DFT results

Q: What does r²SCAN give for SnSi<sub>5</sub>C<sub>2</sub> in Cm (+3% (001) biaxial strain)?
A: The lattice constant a is 12.41 Å, the b is 3.662 Å, the c-axis length is 6.107 Å, the D<sub>calc</sub> is 3.453 g cm⁻³, the average nearest-neighbor distance is 2.067 Å and the shortest center-to-vertex distance in the Si coordination polyhedron is 1.929 Å.